Simulation summary

r²SCAN gives a Zn atom (neighbours O at 1.84, 1.90 and 1.94 Å; nearest metal Ga at 2.76 Å; 2.76 Å from the defect) at an O vacancy (charge +2; the missing O was bonded to 1 Ga and 2 Zn; nearest metals Zn at 2.6 Å, Zn at 2.8 Å, Zn at 2.9 Å, Ga at 2.9 Å and Ga at 3.5 Å) in a-InGaZnO<sub>4</sub> (remark: not checked against measurements; a learned potential made the glass; without the cell's charged background, about 0.2 eV higher per unit of positive charge; with the core hole its sign may differ) an initial-state Zn 1s core-level binding energy shift relative to the Zn average in the defect-free film of 1.21 eV and a change in the atom's initial-state Zn 1s binding energy on introducing the defect of 1.17 eV.